{"formula": "Be4TiV", "sg": "F-43m, no. 216", "case": "substitutional Zr on the Ti site, 25% Zr substitution", "xc": "GGA-PBE", "DOS near EF (about ±0.4 eV) [states/eV per atom]": 0.522, "spin polarization near EF [%]": -38.28, "net spin magnetization integrated over the cell [μ_B]": 10.12, "maximum local spin moment [μ_B]": 1.433}
{"formula": "3C-aluminum nitride(110) surface", "case": "7.7 Å thin film", "xc": "r2SCAN meta-GGA", "ionization potential (IP) [eV]": 5.7, "measured": "AlN (P63mc): ionisation energy 9.5 eV (air-exposed epitaxial film, unchanged after sputter and anneal, synchrotron ARUPS)"}
{"formula": "Pt2Se6Ti", "sg": "P-3m1, no. 164", "case": "neutral Pt vacancy defect, 36-atom supercell", "xc": "PBE+D3(BJ)", "DOS near EF (about ±0.4 eV) [states/eV per atom]": 0.412}
{"formula": "Al2GeI2", "case": "ultrathin sheet", "xc": "rVV10", "DOS near EF (about ±0.4 eV) [states/eV per atom]": 0.246}